First-principles data

Task: estimate the r2SCAN ΔSCF on r2SCAN+rVV10 geometries result for a C atom (bonded to 2 H and 2 C; one of 2 alike) of gaseous pyrrolidine (isolated gas-phase molecule).
Answer: C 1s binding energy (referenced to the vacuum level, calibrated to one measured line) 290.44 eV, C 1s core-level shift with respect to C bound to 4 H atoms in gaseous CH4 -0.40 eV, initial-state C 1s chemical shift referenced to C bonded to 4 H atoms in the free CH4 molecule 0.40 eV and final-state effect on the C 1s core-electron binding energy shift from C bonded to 4 H in gaseous CH4 -0.80 eV

Task: estimate the DFT (r2SCAN) result for the I2 stacking fault on (0001) in a random wurtzite Ga0.75Sc0.25N alloy (before any segregation) (remark: this method missed its lab check).
Answer: γSF 191 mJ/m²

Q: What does a collision-limit estimate on PBE0-D3(BJ) give for the gas-phase reaction Ni(CO)3(CNMe) → Ni(CO)2(CNMe) + CO (CNMe: methyl isocyanide) (remark: not checked against measurements)?
A: The upper-bound log10 k(p→∞) at 200 °C, with k in s⁻¹ is 6.1, the upper-bound log10 k(p→∞) at 300 °C, with k in s⁻¹ is 8.2 and the upper-bound log10 k(p→∞) at 400 °C, with k in s⁻¹ is 9.7.

Q: What does HSE06 + Boltzmann transport with a constant mean free path give for Heusler YPd2Pb (crystal structure from r2SCAN) (remark: the same calculation in r2SCAN missed its lab check; the lattice has imaginary phonons at 295 K in one or more functionals)?
A: The ordinary Hall coefficient R0 in the weak-field limit at 295 K (negative for electron-like carriers) is 2.89 ×10⁻¹⁰ m³/C.

Task: estimate the r2SCAN + a Boltzmann size-effect model result for LiIrIn2 (Fm-3m) ((111) surface orientation, in-plane transport direction orthogonal to [10-1], no grain boundaries, purely diffuse surface scattering) (remark: not checked against measurements; its bulk resistivity comes from a calculation that missed its lab check).
Answer: resistivity at 295 K for a film thickness of 5 nm 18.5 μΩ-cm, resistivity at 295 K for a film thickness of 10 nm 13.7 μΩ-cm and resistivity at 295 K for a film thickness of 20 nm 11.2 μΩ-cm

Task: estimate the DFT (r2SCAN) result for an unsupported (111) film with a thickness of 1.42 nm, made of scandium trialuminide (Pm-3m) (6 atomic layers thick, [1-21] transport direction, T = 300 K) (remark: not checked against measurements).
Answer: ballistic conductance per unit width G/W 6.63 G₀/nm, G_ballistic/A 0.363 ×10¹⁵ S/m², ballistic conductance per unit area normalised by its bulk value 0.646 and σ/σ_bulk in the constant relaxation time approximation with τ = τ_bulk 0.370

Task: estimate the CCSD(T)//ωB97X-D3(BJ) result for the gas-phase dissociative electron attachment e⁻ + MgCl(OH) → MgCl + OH⁻ (remark: not checked against measurements).
Answer: thermodynamic threshold (T = 0 K) 2.94 eV

Q: What does rev-vdW-DF2 on r2SCAN+rVV10 geometries give for one Sc atom on freestanding single-layer h-BN with an isolated B monovacancy (remark: the same calculation in r2SCAN+rVV10 missed its lab check)?
A: The E_bind at the most favourable binding site, free-atom reference, positive when bound is 11.74 eV, the ΔETS for atom permeation, referenced to the gas-phase atom is -9.57 eV, the energy at the most stable site relative to an adatom on the pristine sheet is -11.21 eV and the ΔETS for passing through the sheet (ref. adatom on pristine sheet) is -9.03 eV.

Task: estimate the DFT (LDA) result for wurtzite AlN with 16.7% Li and 16.7% V on the cation sublattice (relaxed lattice parameters and positions (zero stress), one Al32Li8V8N48 SQS, no configurational averaging) (remark: not checked against measurements).
Answer: cell parameter a 3.153 Å and c-axis lattice parameter 4.770 Å

Q: What does RPBE//r2SCAN+rVV10 give for (ethylcyclopentadienyl)(pyrrolyl)ruthenium adsorbed on clean Mo(110) surface (1.12 nm² periodic slab model) (remark: not checked against measurements; the adsorbed molecule has a nearly broken bond)?
A: The molecular adsorption energy, E(surface + molecule) − E(surface) − E(molecule) is -1.60 eV.

Q: What does DFT (r2SCAN) give for Mg replacing Al complexed with a N vacancy defect in wurtzite aluminum nitride (P6_3mc) (ground-state configuration in each charge state) (remark: not checked against measurements)?
A: The (+/0) donor level above the valence band is 0.93 eV, the d(ET − EV)/dp, +1/0 level is -26 meV/GPa and the shift per unit pressure of the (+1/0) trap depth measured from the conduction band edge, EC − ET is 68 meV/GPa.

Q: What does PBEsol ΔSCF on r2SCAN+rVV10 geometries give for a C atom (in CO; bonded to O, and to Ru of the surface) of the adsorbed product of the step Ru(dmbd)(CO)3 → Ru(dmbd)(CO)2* + CO* (dmbd = 2,3-dimethylbutadiene) on O(2×2)/Ru(0001) surface with hcp-site O at 1/4 ML coverage (surface coverage 0.99 nm⁻²) (remark: not checked against measurements; the product may have lower forms)?
A: The C 1s XPS chemical shift vs. C bonded to O and Ru in the free Ru(dmbd)(CO)3 molecule, corrected by adding the bare surface's work function is -2.04 eV.

Q: What does r2SCAN with semicore states give for an O atom (bonded to 1 In, 1 Ga and 2 Zn at 1.93 to 2.15 Å) in amorphous In-Ga-Zn oxide (In:Ga:Zn = 1:1:2) (defect-free, quenched sample 6) (remark: such values missed their lab check; a learned potential made the glass)?
A: The ¹⁷O NMR quadrupolar coupling parameter C_Q is -2.48 MHz.

Task: estimate the rev-vdW-DF2 with HSE06 band edges result for interstitial F in wurtzite BeO (P63mc) (with the pure elements as reservoirs) (remark: a lower state may be missing; not checked against measurements).
Answer: defect formation energy at mid-gap 2.15 eV and preferred defect charge q with the electron chemical potential at mid-gap -1 e

Task: estimate the HSE06 + Boltzmann transport with a constant relaxation time result for AuSn2 (Pbca) (crystal structure from r²SCAN, cell edges a, b, c in order of increasing length) (remark: the same calculation in r2SCAN missed its lab check on Hall coefficients for a constant mean free path; the mean Hall coefficient's sign depends on the scattering that is assumed).
Answer: normal Hall coefficient at 295 K (low field along a, negative for n-type conduction) 0.758 ×10⁻¹⁰ m³/C, ordinary low-field Hall coefficient RH for B ∥ b at 295 K (negative for electrons) -1.85 ×10⁻¹⁰ m³/C, ordinary weak-field Hall coefficient at 295 K with the field along the c axis (negative for electron-like carriers) -14.5 ×10⁻¹⁰ m³/C and ordinary RH at 295 K (low-field limit, directional average, negative if electron-like) -5.20 ×10⁻¹⁰ m³/C

Task: estimate the transition-state theory on rev-vdW-DF2//r2SCAN+rVV10 result for bis(ethylcyclopentadienyl)ruthenium adsorbed on a full inhibitor layer of butanethiol (bound by BuSH → C4H9S* + ½ H2; 5.6 per nm²), less one molecule per cell, on pristine TiN(100) (10 Pa gas pressure, 1.78 nm² cell) (remark: not checked against measurements; the reference layer relaxed to a lower form; with estimated vibrations).
Answer: base-10 logarithm of the equilibrium fractional coverage of the intact adsorbate at 250 °C, without reactions -9.8

Task: estimate the optB88-vdW//rev-vdW-DF2 result for CO2 adsorbed on δ-Ni2Si(100) (b < a < c setting) with Ni termination (remark: the same calculation in rev-vdW-DF2 missed its lab check).
Answer: chemisorption or physisorption energy (negative if bound) -0.38 eV and formation energy relative to H2O(g), CH4(g) and H2(g) 1.49 eV

Task: estimate the PBE0-D3(BJ)//ωB97X-D3(BJ) result for the unimolecular decomposition of CrOBr3(g) to CrOBr2(g) and Br(g) (remark: not checked against measurements).
Answer: D_0 1.63 eV

Task: estimate the rev-vdW-DF2 result for IrCl2* dissociation to IrCl* + Cl* on Si-terminated IrSi(011) (cell axes ordered b < a < c) (remark: this method puts whole depositions too far uphill).
Answer: reaction energy for separately adsorbed reactants and products -0.54 eV

Q: What does r2SCAN+rVV10//rev-vdW-DF2 give for the reaction Rh(EtCp)(cod)(g) + 39/2 HCHO(g) → Rh(s) + 39/2 CO(g) + 15 CH4(g) (cod: 1,5-cyclooctadiene) (remark: this method missed its lab check, putting depositions too far uphill)?
A: The reaction energy (electronic) is -7.88 eV, the reaction free energy at 200 °C with each gas at 1 bar is -18.08 eV, the reaction free energy at 300 °C with each gas at 1 bar is -20.08 eV and the reaction free energy at 400 °C with each gas at 1 bar is -22.06 eV.

Q: What does DFT (r2SCAN) give for an O atom (bonded to 2 In and 1 Ga; 3.39 Å from the defect) at an O vacancy holding one H (charge -1; as H on metal; the missing O was bonded to 2 In and 1 Ga; nearest metals Ga at 1.7 Å, In at 2.6 Å, Ga at 3.2 Å, Zn at 3.3 Å and In at 3.5 Å) in a-InGaZnO4 (low density, 4.75 g/cc) (remark: not checked against measurements; a learned potential made the glass; it may ionize in a larger cell; metals trap two of the electrons, and in HSE06 such forms are almost never as stable as charge +1; without the cell's charged background, about 0.2 eV higher per unit of positive charge; with the core hole its sign may differ)?
A: The O 1s binding energy shift without final-state effects, relative to the O average in the defect-free film is -0.30 eV and the O 1s binding energy shift in the initial-state approximation, relative to the same atom without the defect is -0.74 eV.

Q: What does DFT (r2SCAN) give for an O atom (neighbours Ga at 1.86 Å (which has 5 O), Zn at 2.01 Å (5 O), In at 2.13 Å (6 O)) in amorphous In-Ga-Zn-O (In:Ga:Zn = 3:2:1) (defect-free, melt-quenched sample 2) (remark: not checked against measurements; a learned potential made the glass)?
A: The O 1s binding energy shift without final-state effects, relative to the O average in the defect-free film is -0.76 eV.

Task: estimate the RPBE//rev-vdW-DF2 result for the dissociation of Ni(CH3N(CH2)CH2CH2N(CH3)CH3)Cl2* into NiCl2* and CH3N(CH2)CH2CH2N(CH3)CH3* on Al/Ni-terminated NiAl(110) (remark: this method puts whole depositions too far uphill).
Answer: reaction energy for separately adsorbed reactants and products -0.36 eV

Q: What does HSE06 on r2SCAN+rVV10 geometries give for the 180° polarization domain wall on (31-40) in wurtzite-structure GaN (IDB* wall with one kink per 3.5 unit cells, moving by kink propagation, -3% biaxial strain in the basal plane) (remark: not checked against measurements)?
A: The DW energy is 408.8 mJ/m² and the Peierls energy barrier for one-step translation of the whole domain wall is 196.5 mJ/m².